Crystal, Symmetry, Method, Remark, Result
Cs3CuCl5, Ibam, r²SCAN+rVV10 shifted to the HSE06 gap, -, refractive index at 589 nm (along a) 1.71; refractive index at 589 nm (along b) 1.74; refractive index at 589 nm (along c) 1.78
Ba2Sr2Pd3, C2/m, r2SCAN, -, plasma frequency 2.14 eV; rms Fermi velocity 4.15 ×10⁵ m/s; resistivity times mean free path 47.6 ×10⁻¹⁶ Ω m²; lowest plasma frequency 2.07 eV; highest plasma frequency 2.26 eV; resistivity times mean free path along best axis 40.6 ×10⁻¹⁶ Ω m²
Y4PtAsS2, P2/m, r2SCAN, -, plasma frequency 2.61 eV; rms Fermi velocity 3.48 ×10⁵ m/s; resistivity times mean free path 26.7 ×10⁻¹⁶ Ω m²; lowest plasma frequency 2.17 eV; highest plasma frequency 2.91 eV; resistivity times mean free path along best axis 21.6 ×10⁻¹⁶ Ω m²
MgAl3, P6_3/mmc, r2SCAN, -, states at the Fermi level per eV per atom of its element (Al 3p) 0.34
Y6Ir5Au, Immm, r2SCAN, -, interband ε2 (0.5 eV) 83; interband ε2 (0.75 eV) 57; interband ε2 (1 eV) 38; interband ε2 (1.25 eV) 24; interband ε2 (1.5 eV) 16; interband ε2 (2 eV) 9.1
Sr5IrAu, C2/c, r2SCAN, -, theoretical band gap with spin-orbit coupling 0.00 eV
Ag2Zn5Ga5, C2/m, r2SCAN, -, resistivity times mean free path along worst axis 16.8 ×10⁻¹⁶ Ω m²
Ca4Pt3Ag, R-3m, r2SCAN, -, reflectance (450 nm) 58 %; reflectance (550 nm) 65 %; reflectance (633 nm) 65 %; reflectance (650 nm) 64 %
Rb3NpO4(OH)2·H2O, P21/c, r2SCAN, -, elastic constant (C11) 37.7 GPa; elastic constant (C12) 16.2 GPa; elastic constant (C13) 21.9 GPa; elastic constant (C22) 46.5 GPa; elastic constant (C23) 25.7 GPa; elastic constant (C33) 50.8 GPa
C13H8CuF3N2Se, C2/m, r²SCAN+rVV10 shifted to the HSE06 gap, -, refractive index at 589 nm (at 48° from a) 1.63; refractive index at 589 nm (along b) 2.29; refractive index at 589 nm (at 23° from c) 2.32
YMnRuC2, I-4m2, r2SCAN, -, site moments (Y) -0.10 μB; site moments (Mn) 2.40 μB; site moments (Ru) 0.07 μB; site moments (C) -0.07 μB
Y2Pt2S7, Fd-3m, HSE06, -, theoretical least direct gap 1.14 eV; theoretical band gap with spin-orbit coupling 1.06 eV; theoretical least direct gap with spin-orbit coupling 1.06 eV
Ca4Zn2Ga, R-3m, r2SCAN, -, resistivity times mean free path along worst axis 25.6 ×10⁻¹⁶ Ω m²
C6H10N20O6, P-1, r²SCAN+rVV10, -, electron effective mass 19.00 electron masses
Ni4Cu3Sn, Pmma, r2SCAN, -, permittivity at 633 nm (ε1) -7.8; permittivity at 633 nm (ε2) 17
Pr2ZrS5, Pnma, HSE06, 4f levels left out, theoretical least direct gap 1.81 eV
W2RuIr5, Amm2, r2SCAN, -, volume 14.3 Å³ per atom
Ta5V5Si6, Amm2, r2SCAN, -, mean Bader basin volume (Ta) 15.4 Å³; mean Bader basin volume (V) 10.3 Å³; mean Bader basin volume (Si) 16.8 Å³
V12AlAs3, Pmmm, r2SCAN, -, unscreened plasma energy of free electrons 2.63 eV; least unscreened plasma energy over polarisations 2.48 eV; lowest plasmon 20.86 eV; sunlight absorbed by an opaque piece 38 %; daylight through a 10 nm film 14 %; width of hyperbolic range 0.00 eV
Gd3Mn2C6, P6_3/m, r2SCAN, -, "electrons per atom (filled shells, Gd 5d) 2.0; band centre from the Fermi level (filled shells, Gd 5d) -3.79 eV; electrons per atom (filled shells, Gd 4f) 7.1; band centre from the Fermi level (filled shells, Gd 4f) -5.31 eV; electrons per atom (filled shells, Mn 3d) 5.7; band centre from the Fermi level (filled shells, Mn 3d) -2.72 eV"
Ta4W3Fe, Pmmm, r2SCAN, -, states at the Fermi level 0.49 per eV per atom
Co6RhIr, P-6m2, r2SCAN, -, resistivity times mean free path along worst axis 10.9 ×10⁻¹⁶ Ω m²; spin polarisation of current 28 %
Mn3Sc3Se8, R-3m, r2SCAN, -, formation energy -1.44 eV per atom
Al2CTe, I-42d, r2SCAN, -, mean Bader basin volume (Al) 6.2 Å³; mean Bader basin volume (C) 24.5 Å³; mean Bader basin volume (Te) 37.8 Å³